Calculated properties

Calculations on an isolated slab with 6 metal-atom layers built from bulk ferroelectric Pca21 ZrO2 in the (001) orientation (polar axis [001], 1 HCl added to each side of the 27 Å² surface cell, positive and negative refer to the as-cut polarization) with LDA on r2SCAN+rVV10 geometries (remark: not checked against measurements; the film left that phase as it relaxed, and what it became depends on the search; rough, as the bare film leaves this phase) yield an E_ads per HCl on the clean slab (negative if exothermic) of -2.113 eV.

Calculations on an isolated slab with 6 metal-atom layers built from bulk ferroelectric Pca21 Hf0.5Zr0.5O2 in the (001) orientation (polarization along c, Hf and Zr on alternating planes, (1×2) surface cell of 53 Å² with 1 OH⁻ bound to the positive side and 1 H⁺ to the negative side) with one-shot HSE06 on r2SCAN+rVV10 orbitals and geometries (remark: not checked against measurements; includes the effect of the field from its faces' net charge; rough, as the bare film leaves this phase) yield an adsorption energy ΔE_ads of H2O on the bare slab, normalized per pair of surface charges added (negative if stabilizing) of -0.148 eV.

With PBEsol on r2SCAN+rVV10 geometries, we obtain for a free-standing (110) film of 8 cation layers cut from cubic (Fm-3m) HfO2 (with 3 H2O taken up on each face per 36 Å² cell) (remark: the same calculation in r2SCAN+rVV10 missed its lab check; the film left that phase as it relaxed, and what it became depends on the search; rough, as the bare film leaves this phase) an E_ads per H2O on the clean slab (negative if exothermic) of -1.554 eV.